Simulation summary

Task: estimate the vdW-DF2 result for Sc₈AsPS₄ [Amm2] (remark: doubtful: it includes the strain energy of another functional's geometry).
Answer: enthalpy of mixing ΔH_mix from the Cmcm end members Sc₄AsS₂ and Sc₄PS₂ -2.430 meV per atom